First-principles data

With rev-vdW-DF2, we obtain for cyclo[CH(CH2CH3)CH2CH2CH2CH2] adsorbed on Si-terminated IrSi(011) (axes b < a < c) a change in zero-point energy upon adsorption of -0.03 eV, a net charge of the adsorbed species by Bader analysis of -0.03 e, a ΔΦ upon adsorption (1 adsorbate per 1.57 nm²) of -0.25 eV and a largest harmonic frequency of the adsorbed species of 3001 cm⁻¹.
Calculations on C6H6 adsorbed on Mo/N-terminated β-Mo2N(001) with rev-vdW-DF2 yield a change in zero-point energy upon adsorption of -0.06 eV, a net charge of the adsorbed species by Bader analysis of -0.86 e, a ΔΦ upon adsorption (1 adsorbate per 1.08 nm²) of -0.29 eV and a largest harmonic frequency of the adsorbed species of 3071 cm⁻¹.
Calculations on HCHO adsorbed on the Si-terminated (10-11) surface of hexagonal MoSi2 with rev-vdW-DF2 yield a change in zero-point energy upon adsorption of 0.11 eV, a net charge of the adsorbed species by Bader analysis of -1.36 e, a ΔΦ upon adsorption (1 adsorbate per 1.07 nm²) of -0.24 eV and a largest harmonic frequency of the adsorbed species of 2983 cm⁻¹.
With rev-vdW-DF2, we obtain for Ru(cymene)(chd) adsorbed on Ru(10-15) (chd: 1,3-cyclohexadiene, cymene: p-cymene) a change in zero-point energy upon adsorption of -0.18 eV, a net charge of the adsorbed species by Bader analysis of -0.77 e, a ΔΦ upon adsorption (1 adsorbate per 1.69 nm²) of -0.98 eV and a largest harmonic frequency of the adsorbed species of 3045 cm⁻¹.
With rev-vdW-DF2, we obtain for CH3NCH2 adsorbed on the (111) facet of CoSi2 with Si as the terminating layer a change in zero-point energy upon adsorption of 0.07 eV, a net charge of the adsorbed species by Bader analysis of -1.16 e, a ΔΦ upon adsorption (1 adsorbate per 1.12 nm²) of -0.66 eV and a largest harmonic frequency of the adsorbed species of 3010 cm⁻¹.
With rev-vdW-DF2, we obtain for NiI2 on δ-Ni2Si(100), Ni-terminated, in the b < a < c axis setting (remark: some starts fell apart, so it may be short-lived) a change in zero-point energy upon adsorption of 0.02 eV, a net charge of the adsorbed species by Bader analysis of -0.44 e, a ΔΦ upon adsorption (1 adsorbate per 1.05 nm²) of -0.22 eV and a largest harmonic frequency of the adsorbed species of 215 cm⁻¹.
With rev-vdW-DF2, we obtain for SiCl3OCH3 adsorbed on the (10-12) facet of NbSi2 with Si as the terminating layer a change in zero-point energy upon adsorption of 0.01 eV, a net charge of the adsorbed species by Bader analysis of -0.05 e, a ΔΦ upon adsorption (1 adsorbate per 1.53 nm²) of -0.12 eV and a largest harmonic frequency of the adsorbed species of 3027 cm⁻¹.
With rev-vdW-DF2, we obtain for SiF4_ads on molybdenum (110) a change in zero-point energy upon adsorption of 0.01 eV, a net charge of the adsorbed species by Bader analysis of -0.10 e, a ΔΦ upon adsorption (1 adsorbate per 1.12 nm²) of -0.09 eV and a largest harmonic frequency of the adsorbed species of 978 cm⁻¹.
Calculations on Co(tmeda)Cl2 adsorbed on Co(0001) (tmeda: tetramethylethylenediamine) with rev-vdW-DF2 (remark: a bond is so stretched that an adsorbate may be little more than its pieces; some starts fell apart, so it may be short-lived) yield a change in zero-point energy upon adsorption of 0.02 eV, a net charge of the adsorbed species by Bader analysis of -0.45 e, a ΔΦ upon adsorption (1 adsorbate per 1.33 nm²) of -1.74 eV and a largest harmonic frequency of the adsorbed species of 3057 cm⁻¹.
Calculations on MeCpH adsorbed on Rh(211) (MeCpH: 1-methylcyclopentadiene) with rev-vdW-DF2 yield a change in zero-point energy upon adsorption of 0.02 eV, a net charge of the adsorbed species by Bader analysis of -0.04 e, a ΔΦ upon adsorption (1 adsorbate per 1.07 nm²) of -0.80 eV and a largest harmonic frequency of the adsorbed species of 3099 cm⁻¹.
With rev-vdW-DF2, we obtain for SiH3I/NiSi(010) (Ni/Si-terminated, axis convention b < a < c) (remark: some starts fell apart, so it may be short-lived) a change in zero-point energy upon adsorption of -0.02 eV, a net charge of the adsorbed species by Bader analysis of -0.06 e, a ΔΦ upon adsorption (1 adsorbate per 1.16 nm²) of -0.28 eV and a largest harmonic frequency of the adsorbed species of 2159 cm⁻¹.
With rev-vdW-DF2, we obtain for WI3 adsorbate on the silicon-terminated (112) face of tetragonal-phase WSi2 a change in zero-point energy upon adsorption of 0.02 eV, a net charge of the adsorbed species by Bader analysis of -0.79 e, a ΔΦ upon adsorption (1 adsorbate per 1.24 nm²) of 0.25 eV and a largest harmonic frequency of the adsorbed species of 176 cm⁻¹.